DFT results

When ordered Al0.5Ga0.5As (P1) is calculated with LDA (remark: doubtful: it includes the strain energy of another functional's geometry), the E_f is -0.40 eV/atom.

We ran r2SCAN on GeTiO3 (Amm2) and found that its E_f is -2.37 eV/atom.

When ZnCr4SiC2 (P-6m2) is calculated with LDA (remark: doubtful: it includes the strain energy of another functional's geometry), the E_f is -0.16 eV/atom.

When LuYAl2O6 (R32) is calculated with PBEsol, the E_f is -3.45 eV/atom.

We ran PBEsol on NaLaAl2Ge2 (Pmm2) and found that its E_f is -0.34 eV/atom.

When NbTi3Si4 (Pmmm) is calculated with PBEsol, the E_f is -0.57 eV/atom.

When AgCuAl2 (P-3m1) is calculated with PET-OMAD-S (machine-learned potential), the E_f is 0.01 eV/atom.

We ran PBEsol on Ni5PdGeSi5 (Pmm2) and found that its E_f is -0.48 eV/atom.

When Cs2AuCuO2 (C2/m) is calculated with PBE, the E_f is -0.97 eV/atom.

When a two-dimensional (2D) nanosheet of Sc2SnTe4 is calculated with PBEsol, the E_f is -0.87 eV/atom.

We ran r2SCAN on Sn3ZnS4 (P3m1) and found that its E_f is -0.46 eV/atom.

When AlTa (P4/mmm) is calculated with LDA, the E_f is -0.22 eV/atom. When AlTa (phase not stated) is measured, the formation enthalpy is -19.2 kcal/mol (298 K).

We ran PBE on HgMg3S3Se (P3m1) and found that its E_f is -1.07 eV/atom.

When dichromium tritelluride (R-3) is calculated with PET-OMat-S (machine-learned potential), the E_f is -0.21 eV/atom.

When CoIrMn6N2 (Fm-3m) is calculated with PW91 (remark: doubtful: it includes the strain energy of another functional's geometry), the E_f is -0.21 eV/atom.

We ran PBE+D3(BJ) on HgZn3S4 (P3m1) (remark: doubtful: it includes the strain energy of another functional's geometry) and found that its E_f is -0.69 eV/atom.

We ran SevenNet-l3i5 (machine-learned potential) on Zr2Pb2N3F3 (Pmmm) and found that its E_f is -1.47 eV/atom.

We ran PBEsol on ZrNbGe2Si8 (Amm2) and found that its E_f is -0.07 eV/atom.

When B11 AgZr (P4/nmm) is calculated with r2SCAN (remark: doubtful: it includes the strain energy of another functional's geometry), the E_f is -0.14 eV/atom.

When hexagonal dinickel silicide is calculated with PBEsol, the E_f is -0.59 eV/atom. Experimentally, Ni2Si (Pnma) has a formation enthalpy of -33.6 kcal/mol (298 K).

When SnZrSrBaO6 (P4/nmm) is calculated with PBEsol, the E_f is -2.87 eV/atom.

We ran LDA on alpha-NaS (P-62m) and found that its E_f is -0.93 eV/atom. Experimentally, it has a formation enthalpy of -397 kJ/mol for Na2S2, or -1.029 eV/atom (298 K).

When Pt2VZrSi2 (Pmn21) (spins ferromagnetic) is calculated with PBE, the E_f is -0.89 eV/atom.

When MoP (P63/mmc) is calculated with PBEsol (remark: doubtful: it includes the strain energy of another functional's geometry), the E_f is -0.73 eV/atom.